Calculated properties

crystal  space group  functional  computed E_gap [eV]  experiment
rock salt CaS  Fm-3m, cubic  rVV10  2.32  band gap = 4.4 eV (indirect)
Ba4Ru3O10  Cmce, orthorhombic  r2SCAN0  2.70  -